Q: What does r2SCAN give for SnSi9 (space group Cc)?
A: The volume is 21 Å³/atom.

Q: What does r2SCAN, at 300 K with vibrations give for ThB4O8 (space group C2/c)?
A: The volume at 300 K with vibrations by r2SCAN is 8.77 Å³ per atom.

Experiment gives CuO (C2/c) a formation enthalpy of -157 kJ/mol (298 K).
Q: What does r2SCAN+U+rVV10 give for CuO (space group P-1)?
A: The formation energy is -0.7 eV/atom.

Task: estimate the HSE06 result for Ba2MgO3 (space group C2/c).
Answer: theoretical band gap 5.1 eV

Task: estimate the r2SCAN+rVV10 result for ordered CaTe0.5S0.5 (space group P6_3/mmc).
Answer: formation energy -2.1 eV/atom

Q: What does HSE06 give for Nb20AlGdLi2O32 (space group P1)?
A: The theoretical least direct gap is 1.20 eV.

Q: What does r2SCAN give for the (001) surface of W2MoSn (space group P4/nmm)?
A: The work function is 4.4 eV.

Measurements on V2O4 (alpha, P21/c) find a formation enthalpy of -1427.2 kJ/mol (298 K).
Task: estimate the r2SCAN result for VO2 (space group I4/m).
Answer: formation energy -2.6 eV/atom

Q: What does r2SCAN+rVV10 give for K2Ge2SiO7(001) surface (space group P-42_1m)?
A: The ionization potential is 3.9 eV.

Q: What does r2SCAN give for CuSbTe (space group Pnma)?
A: The volume is 29 Å³/atom.

Task: estimate the the study of doping limits (r2SCAN, against HSE06's band edges) result for Zn3Ti2O7 (space group Cmc21).
Answer: n-type doping limit below the conduction-band bottom 0.63 eV and p-type doping limit above the valence-band top 2.11 eV

Task: estimate the r2SCAN result for Ti3GaTl9O12(001) surface (space group P2_1).
Answer: surface energy 0.1 J/m2